{"formula": "Cu5Zn4Te3O18", "sg": "C2/c", "xc": "r2SCAN+U", "formation energy [eV/atom]": -1.21}
{"formula": "PdRbCsSe2", "sg": "Imm2", "xc": "r2SCAN+rVV10", "electron effective mass along the a axis [m_e]": 0.58, "conduction-band effective mass along b [m_e]": 0.78, "electron effective mass along [001] [m_e]": 6.4}
{"formula": "Ba4ZnIr2O10", "sg": "Cmc21", "xc": "r2SCAN", "electron effective mass along [001] [m_e]": 35, "electron effective mass along the a axis [m_e]": 36}
{"formula": "C6H8O6", "sg": "P2_1", "xc": "r2SCAN+rVV10", "bulk modulus K [GPa]": 22}
{"formula": "Ga4PtCa", "sg": "Cmcm", "xc": "r2SCAN", "Fermi-level DOS projected onto Ca 3d orbitals (per eV per Ca atom)": 0.24, "Fermi-level DOS projected onto Pt 5d orbitals (per eV per Pt atom)": 0.18, "Fermi-level DOS projected onto Ga 4s orbitals (per eV per Ga atom)": 0.051, "Fermi-level DOS projected onto Ga 4p orbitals (per eV per Ga atom)": 0.24}
{"formula": "GaCuBa2", "sg": "R3m", "xc": "r2SCAN+rVV10", "average Ba Bader charge [e]": 0.80, "average Cu Bader charge [e]": -0.70, "average Ga Bader charge [e]": -0.90}
{"formula": "Sn4InMg8", "sg": "Pm-3m", "xc": "r2SCAN", "number of electrons in occupied 5s states per In atom": 1.7, "EF-referenced center of mass of the occupied In 5s partial DOS [eV]": -5.47, "number of electrons in occupied 5p states per In atom": 2.7, "EF-referenced center of mass of the occupied In 5p partial DOS [eV]": -4.09, "number of electrons in occupied 5s states per Sn atom": 1.7, "EF-referenced center of mass of the occupied Sn 5s partial DOS [eV]": -8.02}
{"formula": "RuNiYb2O6", "sg": "C2/m", "xc": "HSE06", "calculated bandgap [eV]": 1.56}
{"formula": "SrNa2GeI6", "sg": "R3", "xc": "r2SCAN+rVV10", "hull distance [meV per atom]": 48, "cohesive energy Ec [eV/atom]": 2.92, "volumetric mass density [g cm⁻³]": 4.19, "formation energy with SOC [eV/atom]": -1.201}
{"formula": "RhNiLaGe2", "sg": "I-4m2", "xc": "HSE06", "calculated bandgap [eV]": 0.00}
{"formula": "Bi2EuS4", "sg": "Pnma", "xc": "r2SCAN", "number of electrons in occupied 3p states per S atom": 4.7, "VBM-referenced center of mass of the occupied S 3p partial DOS [eV]": -3.74}
{"formula": "ZrPbRb2Se4", "sg": "P2/m", "xc": "r2SCAN+rVV10", "mean Bader atomic volume of rubidium [Å^3]": 28.4, "mean Bader atomic volume of lead [Å^3]": 25.2, "mean Bader atomic volume of zirconium [Å^3]": 14.3, "mean Bader atomic volume of selenium [Å^3]": 36.1}